Compound & System & Theory & Remark & Absolute value of the defect energy difference between the two domains [eV] \\
\hline
interstitial O at the 180° domain wall on (010) in polar orthorhombic (Pca21) Hf0.5Zr0.5O2 & Pbca-like wall with tetragonal mode reversed and polar layers in registry, layered cation order along c, q = -2, defect at (0.5, 0, 1) in the nonpolar parent cell, one defect per 53 Å² of wall & LDA on r2SCAN+rVV10 geometries & not checked against measurements; the defect partly reverses its neighbours; the defect changes its form as the wall passes; uncorrected for its images' field, which can attract the wall & 0.001 \\
Al_Hf–V_O complex at the 180° (100) domain wall in orthorhombic Pca2_1 Hf0.5Zr0.5O2 & unchanged tetragonal pattern, no offset of the polar layers, alternating (001) cation layers, defect complex of charge +1 at (0, 0, 0) and (0.25, -0.25, 0.25) in the nonpolar parent's unit cell, 3-coordinated O site, one complex per 51 Å² of domain wall & LDA on r2SCAN+rVV10 geometries & not checked against measurements; the defect partly reverses its neighbours; the defect changes its form as the wall passes; uncorrected for its images' field, which can attract the wall & 0.466 \\